Calculated properties

## 4L WS2 (AbA/BcB/CbC/BaB), stacking sequence read from the bottom up, capital letters denote anions
optB86b-vdW results
remark: not checked against measurements
mean electrostatic potential at layer 2's atoms minus layer 1's (from the bottom): -49.8 mV
mean electrostatic potential at layer 3's atoms minus layer 2's (from the bottom): -0.6 mV
mean electrostatic potential at layer 4's atoms minus layer 3's (from the bottom): -63.8 mV

## gas-phase ion-pair formation e⁻ + HfEt(NMe2)2 → HfEt(NMe2)⁺ (rearranged) + NMe2⁻ + e⁻
r2SCAN-D4//ωB97X-D3(BJ) results
remark: not checked against measurements
thermochemical threshold energy at 0 K: 9.11 eV

## neutral Na atom interacting with a neutral Y atom in vacuum, lowest-lying state found, rV(r)/(Z_1Z_2) in atomic units
scalar-relativistic r2SCAN results
remark: not checked against measurements
screening function (1.1 Å apart): 0.0103
screening function (1.2 Å apart): 0.00786
screening function (1.3 Å apart): 0.00598
screening function (1.4 Å apart): 0.00453
screening function (1.5 Å apart): 0.00340
screening function (1.6 Å apart): 0.00253

## tungsten silicide (WSi2) (space group #139), C11b lattice, tensile axis [100], 4 GPa isotropic pressure maintained, all other σij relaxed, σ and ε taken from the pressurized state
r²SCAN results
remark: past the first instability in r2SCAN
volume change (at 15% tensile strain): 8.9 %
volume change (at 16.2% tensile strain): 9.2 %
volume change (at 17.5% tensile strain): 8.9 %

## hexagonal SiC (4H, P6₃mc) containing 7.6×10²⁰ B atoms/cm³ in place of 1.56% of the Si atoms, ordered neutral h-site dopants, 4 C neighbors, undoped-host lattice (r2SCAN), site sym. 3m, w/o SOC
r²SCAN results
remark: not checked against measurements; another form is close in energy, and other methods may prefer it
Fermi level below the valence band edge (undoped host with as many holes in rigid bands): 0.135 eV
density of states at the Fermi level (undoped host with as many holes in rigid bands): 8.5e+21 per eV per cm³

## a-Al3Ni, quenched from the melt, no thermal motion
r2SCAN + Kubo-Greenwood on PBEsol geometries results
remark: this method missed its lab check on glasses; not fully relaxed; a learned potential made the glass
residual resistivity: 81.9 μΩ cm

## Al(CH3CH(CH2)CH3)3* + TiBr4* → Al(CH3CH(CH2)CH3)3Br* + TiBr3* on the Al-terminated γ-TiAl(110) surface
r2SCAN+rVV10//rev-vdW-DF2 results
remark: the same calculation in rev-vdW-DF2 missed its lab check; the energy of spin polarization is rev-vdW-DF2's; the saddle is only one stage's, and another may be higher; DFT didn't follow the whole path; the slab's lower magnetic state isn't used
activation barrier from the separately adsorbed reactants: 0.79 eV

## B3 AlAs, Fe replacing Al (FeAl), charge q = 0, 2S = 5, n_def = 1×10²⁰ cm⁻³, T = 300 K, BTE-RTA
r2SCAN + T-matrix and Boltzmann transport results
remark: this method missed its lab check; leaves out scattering by the defect's spin or reorientation
phonon frequency (below which 50% of the heat is carried): 1.9 THz
phonon mean free path (below which 50% of the heat is carried): 300 nm

## intermetallic La5Ru3Al2 (space group #199), r²SCAN geometry
PBEsol + Boltzmann transport with a constant mean free path results
remark: not checked against measurements
transverse orbital magnetoresistance Δρ/ρ (averaged over three axes, with field times mean free path at 100 T nm): 2.6 %
transverse orbital magnetoresistance Δρ/ρ (averaged over three axes, with field times mean free path at 1000 T nm): 76 %
longitudinal orbital magnetoresistance Δρ/ρ (averaged over three axes, with field times mean free path at 100 T nm): 1.2 %
longitudinal orbital magnetoresistance Δρ/ρ (averaged over three axes, with field times mean free path at 1000 T nm): 23 %

## gaseous MoHF2, name: difluorohydridomolybdenum
CCSD(T)//ωB97X-D3(BJ) results
remark: not checked against measurements
vertical ionization energy: 9.35 eV
adiabatic ionization energy: 9.00 eV
vertical electron affinity: 0.87 eV
adiabatic electron affinity: 1.40 eV
anion vertical detachment energy: 2.11 eV

## anatase TiO2 with 2 In for Ti and 2 Ta for Ti in 8 formula units, lowest arrangement found, stress-free, space group P-1, the ideal anatase cell's axes a ≤ b, single domain at 0 K and fixed strain
PBEsol results
remark: the same calculation in r2SCAN+rVV10 missed its lab check
mean static permittivity: 35.8
static permittivity along a: 37.4
static permittivity along b: 51.8
static permittivity along c: 18.2

## isolated Ru atom on substrate-free 1H-TaS2 single layer with a through-thickness S divacancy, one S atom missing from each face at the same lateral site
r2SCAN+rVV10 on rev-vdW-DF2 geometries results
remark: not checked against measurements; noisy, as this method makes the sheet falsely magnetic
barrier to pass through the sheet from where it lands: 2.19 eV